compound; symmetry; system; functional; net magnetization [μB/atom]
(1 0 0)-oriented tetragonal Pt₈Ni surface; No. 139; film 12.3 angstroms in thickness; PBEsol; 0.22
FeCo6Pd; P3m1; (11-20) surface, 5.0 Å film; r2SCAN; 1.84
(1 0 0)-oriented tetragonal MoNi₈ surface; No. 139; film 7.4 angstroms in thickness; AM05; 0.24
(1 0 0)-oriented tetragonal MnCu₄S₅ surface; No. 82; film 12.1 angstroms in thickness; vdW-DF2; 0.11
(112̄0)-oriented corundum-type V₂O₃ surface; No. 167; film 9.5 angstroms in thickness; r2SCAN; 0.80
rhombohedral NbV₃Te₈; No. 166; ultrathin sheet, thickness of 2 layers; rVV10; 0.33
Ti6In2N; -; (111) film, about 10 Å thick (on the ordered crystal's own axes), with Sc for the outermost In; PBEsol; 0.20
(1 1 0)-oriented L10 FeNi surface; No. 123; film 3.5 angstroms in thickness; PBEsol+SOC; 1.78